DFT results

Task: estimate the the study of a defect (r²SCAN+rVV10, against HSE06's band edges, with one trapped carrier's self-interaction removed) result for As on Se's site in SrGeOSe2 [P212121].
Answer: defect formation enthalpy at mid-gap EF under the growth conditions most favourable to the defect 1.48 eV

Task: estimate the r²SCAN result for Li3Ni6Cu3Si4 [F-43m].
Answer: average volume per atom 10.7 A^3/atom

Q: What does r²SCAN give for InGa2F9 [P-3c1]?
A: The D_calc is 4.73 g/cm³ and the cohesive energy (E_coh) is 4.20 eV/atom.

Q: What does PBE0 give for CaMgW2O8 [P21/c, monoclinic]?
A: The average volume per atom is 15.4 A^3/atom.

Q: What does r²SCAN give for a neutral vacancy on the O sublattice in Ba6V3SbO16 [R3m, rhombohedral]?
A: The M_tot(with vacancy) − M_tot(pristine) is 0.00 μB.

Q: What does r²SCAN give for KTi2As2O [I4/mcm]?
A: The average volume per atom is 20.4 A^3/atom.

Q: What does r²SCAN+rVV10 give for Ca2BiRu2O7(100) surface [Cmc21, orthorhombic]?
A: The surface energy γ is 1.07 J m-2.

Q: What does HSE give for GdIn16CrAs6Se36 [P1, triclinic]?
A: The calculated bandgap is 1.46 eV.